DFT results

We ran LDA on rutile TiO2 with 2 Ti replaced by La and 1 oxygen vacancy in a supercell of 8 formula units (most energetically favorable configuration examined, (101) film epitaxially constrained to the MoO2 lattice, symmetry P1, ideal rutile parent-cell axes) (remark: not checked against measurements; the rutile cell is probably only metastable; the rutile cell is partly reconstructed; for one orientation of the dopants; the film keeps a shear from its dopants' order) and found that its cell parameter a is 4.896 angstrom, its b lattice parameter is 4.827 angstrom and its cell parameter along the c axis is 3.137 angstrom.